compound & symmetry & system & functional & remark & result \\
\hline
orthorhombic Ni2Zr2Ge3 (110) & Cmcm & 7.6 Å thick & N12 & - & work function φ 3.26 eV \\
ScCoNiGe2 & I-4m2 & neutral Sc-on-Ge antisite, 25-atom cell, from the pure elements & GGA-PBEsol & - & E_form 1.78 eV \\
orthorhombic SrInSn4 (010) & Immm & 7.0 Å thick & r2SCAN meta-GGA & doubtful & work function φ 3.97 eV \\
MgSiPAs & - & (010)-oriented film, film thickness ca. 8 Å, Miller indices {110} referred to the underlying tetragonal lattice & mBEEF & - & calculated direct band gap 1.264 eV \\